Calculated properties

PBEsol on r2SCAN+rVV10 geometries predicts that a vacuum-separated ZrO2 (-111) slab containing 6 cation layers and constructed from the monoclinic structure (space group P21/c) (no surface passivation, Mg incorporated on Zr sites of the uppermost cation layer, 1 per 44 Å² cell along with 1 oxygen vacancy) (remark: not checked against measurements) has a solution energy of Mg taking up rock-salt MgO and giving off monoclinic ZrO2 of 0.298 eV per Mg and a doping-induced change in the vacuum level difference (dopant-side surface minus opposite surface) of -0.24 eV.